DFT results

Within r2SCAN, MgHgSi₂P₄ in I-4, No. 82 is found to have a r2SCAN-BTE phonon thermal conductivity at 300 K, maximised over all directions of 7.29 W m⁻¹ K⁻¹.

Cs₂AgNbS₄ in Fddd, No. 70 was studied in HSEsol, where its static ε_r equals 7.1.

cavoite (CaV₃O₇) was studied in Boltzmann equation in the hybrid HSE06 (remark: without scattering by spins), where its anisotropy factor κ_lat(max)/κ_lat(min) at T = 300 K from the BTE with the HSE06 hybrid functional equals 3.10, its smallest eigenvalue of κ_lat (HSE06, phonon BTE, T = 300 K) equals 2.13 W m⁻¹ K⁻¹, its average lattice thermal conductivity at 300 K from the Boltzmann transport equation (HSE06) equals 4.97 W m⁻¹ K⁻¹ and its average lattice thermal conductivity at 300 K for a grain size of 50 nm (HSE06) equals 3.2 W m⁻¹ K⁻¹.

Within HSE06, Cu₂BeGeTe₄ in I-42m, No. 121 (remark: without spin-orbit coupling) is found to have a theoretical energy band gap of 0.13 eV.

Within Boltzmann equation in r2SCAN+U, Cu₂VO₃(AsO₄) in Cm, No. 8 is found to have a mean phonon Γ/ω (r2SCAN+U, 300 K) of 17.6 %.

Within anisotropic Eliashberg theory in r2SCAN, Zr₄BN₃ in Pm-3m, No. 221 is found to have an anisotropic Eliashberg T_c (r2SCAN, with any spin-orbit correction) of 5.6 K.

TmAg₂In in Fm-3m, No. 225 was studied in r2SCAN, where its crystal density equals 10.18 g cm⁻³, its formation energy ΔE_cp relative to the most competing phases equals -30 meV/atom and its Fermi-level density of states equals 0.33 per eV per atom.

Within r2SCAN, ZnIn₅ in I4/mcm, No. 140 is found to have a bulk elastic modulus of 44 GPa.